| Compound | Symmetry | System | Theory | Result |
|---|---|---|---|---|
| Tl2SnO3 | Pnma | - | HSE06 + SOC | intrinsic electron or hole concentration at 900 K 3.2e+15 cm⁻³ |
| SrZnNi(PO4)2 | P-1 | - | r2SCAN+U and HSE06 | wavenumber ν̃ of the most intense IR line 1046 cm⁻¹; absolute infrared intensity of the most intense band 908 km/mol; total IR intensity 7872 km/mol; maximum polar LO phonon wavenumber 1182 cm⁻¹ |
| BiGaTe | Cm | - | r2SCAN and r2SCAN+rVV10 | index of refraction (polarization at polar angle 48° from z, azimuth 180° from x) 2.962; index of refraction (polarization at polar angle 42° from z, azimuth 0° from x) 2.972; refractive index for polarisation parallel to the b-axis 3.430 |
| Ag$_2$MgSiSe$_3$S | Cm | 300 K | r2SCAN | upper cut-off frequency enclosing 50% of the integrated spectral thermal conductivity κ(ω) 30 cm⁻¹; upper cut-off frequency enclosing 90% of the integrated spectral thermal conductivity κ(ω) 134 cm⁻¹ |
| RhTe$_6$Br$_3$ | R$\bar{3}$c | - | r2SCAN and r2SCAN+rVV10 | maximum polar LO phonon wavenumber 207 cm⁻¹ |
| double perovskite Sr$_2$CaTeO$_6$ | - | 600 K | r2SCAN | a-axis lattice thermal conductivity of a single 100 nm grain 1.3 W/(m·K); lattice thermal conductivity κ$_L$ of an individual 100 nm crystallite along the b axis 1.2 W/(m·K); intragrain lattice thermal conductivity along c for a grain size of 100 nm 1.4 W/(m·K) |
| Na2CdSnS4 | I-4 | holes | r2SCAN + SOC | thermopower S with 1e+18 carriers/cm³ at 300 K 491 μV/K; thermopower S with 1e+19 carriers/cm³ at 300 K 298 μV/K; thermopower S with 1e+20 carriers/cm³ at 300 K 138 μV/K; thermopower S with 1e+21 carriers/cm³ at 300 K 78 μV/K |
| Nd$_2$O$_2$(O$_2$) | C2/m | hole-type charge carriers | r2SCAN + SOC | thermopower S with 1e+18 carriers/cm³ at 900 K 847 μV/K; thermopower S with 1e+19 carriers/cm³ at 900 K 649 μV/K; thermopower S with 1e+20 carriers/cm³ at 900 K 451 μV/K; thermopower S with 1e+21 carriers/cm³ at 900 K 256 μV/K |
| Mn$_2$FeCr$_3$O$_8$ | R$\bar{3}$m | - | r2SCAN+U | vibrational free energy at 50 K 71 meV/atom; vibrational free energy at 100 K 70 meV/atom; vibrational free energy at 200 K 64 meV/atom; vibrational free energy at 298 K 50 meV/atom; vibrational free energy at 600 K -26 meV/atom; vibrational free energy at 1000 K -181 meV/atom |
| NaTbP$_2$S$_6$ | P$\bar{1}$ | - | r2SCAN | volume per atom 22.8 Å³ per atom |
| KAgF4 | I4/mcm | - | r2SCAN | maximum polar LO phonon wavenumber 630 cm⁻¹ |
| Fe$_{13}$O$_{14}$ | R$\bar{3}$ | - | r2SCAN+U | net magnetic moment μ 0.15 μ_B/atom |